Calculated properties

BiCaSc [P4/nmm, No. 129]; r2SCAN meta-GGA; total magnetic moment per atom: 0.00 μB/atom
ordered ZnSiAs0.5P1.5 [C2, No. 5]; r2SCAN+rVV10; total magnetic moment per atom: 0.00 μB/atom
Li2MgCdP2 [P-4m2]; HSE06+D3; total magnetic moment per atom: 0.00 μB/atom
Al2MgN4Si [Pmn21, No. 31]; r2SCAN+rVV10; total magnetic moment per atom: 0.00 μB/atom
RbS2Y [R-3m, No. 166]; r2SCAN+rVV10; total magnetic moment per atom: 0.00 μB/atom
BLaN [Cmcm, No. 63]; r2SCAN meta-GGA; total magnetic moment per atom: 0.00 μB/atom
RhSn2 [Cmce, No. 64]; r2SCAN meta-GGA; total magnetic moment per atom: 0.00 μB/atom
diamond cubic elemental tin; r2SCAN+rVV10; total magnetic moment per atom: 0.00 μB/atom